First-principles data

Calculations on Hg2O4SrZn (space group I222) with HSEsol yield a total magnetic moment per atom of 0.0 μB/atom.

With r2SCAN+rVV10, we obtain for LuSc2O3Cl3 (space group Pmmn) a shear modulus μ of 25 GPa and an elastic modulus (E) of 62 GPa.

With r2SCAN, we obtain for Bi2PbS4 (space group R-3m) an electronic part of the relative permittivity at the r²SCAN level of 12.21.

Calculations on AuGaLi2 (space group F-43m) with PBE yield a total magnetic moment per atom of 0.0 μB/atom.

Calculations on dilead oxide sulfate (space group C2/m) with PBE yield a ρ_calc of 6.57 g/cm³, an E_hull (compound itself excluded from the hull) of -11 meV/atom and a cohesive energy (E_coh) of 4.45 eV/atom. Measurements on Pb2O(SO4) (C2/m) find a density of 6.92 g/cm³ (lanarkite, single crystal, flotation).

Calculations on PoTe (space group R3) with r2SCAN+rVV10 yield a total magnetic moment per atom of 0.0 μB/atom.

With the learned potential PET-MAD (on structures that it relaxed and DFT didn't), we obtain for Li3O5Tc (space group Cc) (ion: Li, by: vacancy) a vacancy-mediated Li migration barrier (MLIP) of 0.57 eV and an E_m(V_Li) for 3D percolation (MLIP) of 0.64 eV.

Calculations on Ge2LaMn2 (space group I4/mmm) with PBEsol yield a cell volume per atom of 17 Å³/atom.